{"compound": "near-interfacial V_O defect with one F atom added, a-Al2O3 on a-SiO2", "system": "z = 5.2 Å into amorphous Al2O3, with z = 0 at interface 1", "method": "TASK", "remark": "one site in one model; a metastable level in HSE06; the glass itself may hold the carrier; includes a wider rearrangement of the stack; the same calculation in HSE06 missed its lab check", "transition level above valence band of amorphous Al2O3 (+1/0) [eV]": 5.37}